Computed values

1. a free-standing (011) film of 8 cation layers cut from polar orthorhombic (Pca21) HfO2, polar axis c, with 1 × (O replaced by N on the positive face and H⁺ added on the negative face) per 37 Å² cell: r²SCAN+rVV10 (remark: not checked against measurements) mid-film polar off-centering as a proportion of bulk, measured along the bulk off-centering direction 103 %, magnitude of the in-plane cation off-centering relative to the anions at the slab center 0.209 Å, u_cation − u_anion at the slab center, projected on the normal pointing to the positive face 0.209 Å
2. freestanding ZrO₂ membrane with (001) faces and 3 cation layers, derived from the polar oIII polymorph (Pca2_1), P ∥ c, F⁻(ads) on the P+ face and substitutional F_O on the P− face, 1 of each per 27 Å² cell: r²SCAN+rVV10 (remark: not checked against measurements) mid-film polar off-centering as a proportion of bulk, measured along the bulk off-centering direction 115 %, magnitude of the in-plane cation off-centering relative to the anions at the slab center 0.039 Å, u_cation − u_anion at the slab center, projected on the normal pointing to the positive face 0.332 Å